[DFT (r2SCAN)] UO2(SeO4) (P21/c): elastic constant C44 = 30.7 GPa, elastic constant C55 = 30.3 GPa, elastic constant C66 = 10.2 GPa, elastic constant C15 = -4.5 GPa, elastic constant C25 = 2.1 GPa, elastic constant C35 = -8.5 GPa
[DFT (r2SCAN)] Nb₅RhIr₄ (P4/mmm): elastic constant C11 = 436 GPa, elastic constant C12 = 151 GPa, elastic constant C13 = 196 GPa, elastic constant C33 = 453 GPa, elastic constant C44 = 129 GPa, elastic constant C66 = 45.4 GPa